First-principles data

| compound | symmetry | case | method | remark | result |
|---|---|---|---|---|---|
| YRuSi | P4/nmm, #129 | - | r2SCAN | - | resistivity times mean free path, ρλ (along c) 17.07 10⁻¹⁶ Ω m² |
| In3Ga4SbAs6 | Cm | - | HSE06 | - | mean electron effective mass 0.03 electron masses |
| Ga4AlN2As3 | R3m, #160 | with the lattice vectors of Ga4AlN2P3 | r2SCAN | - | density of states within about 0.2 eV of the Fermi level 0.082 states/eV per atom |
| SrPAs | Cmcm | - | MS-B86bl | doubtful | density of states within about 0.2 eV of the Fermi level 0.266 states/eV per atom |